Simulation summary

According to PBE+D3(BJ), a neutral Vac_Bi center (site 1 of 3) in tsumoite (BiTe) (supercell of 36 atoms) has an average outward displacement of the defect's nearest neighbors of -0.015 Å and a largest displacement of a host atom of 0.212 Å.

At the PBEsol level, Ge2TeSe (space group Pm) shows an arithmetic mean of the Voigt and Reuss shear moduli of 30.18 GPa, an isotropic Young's modulus in the Voigt–Reuss–Hill (VRH) scheme of 73.92 GPa, a mixing enthalpy with respect to R3m GeTe and R3m GeSe of 21.86 meV/atom, a Poisson's ratio (Voigt–Reuss–Hill average) of 0.225, a speed of sound (longitudinal, polycrystalline) of 3.763 km s⁻¹ and a transverse wave speed cT in a polycrystalline solid of 2.242 km s⁻¹.

According to r2SCAN, the (110) face of Co-Al compound CoAl7 (space group P2/m) (thickness t = 4.8 Å) (remark: doubtful) has a D(E) averaged from about 0.2 eV below to about 0.2 eV above EF of 0.334 states/eV per atom.

At the r2SCAN level, a Mg_Ti center in titanium tungsten carbide (TiWC) (space group P3m1) (1 out of 9) shows an a of 2.999 Å, a unit-cell edge length c of 4.846 Å, a mean distance between the dopant and its 3 nearest neighbours of 2.221 Å and a ΔV/V (per-atom volumes) of 0.415 %.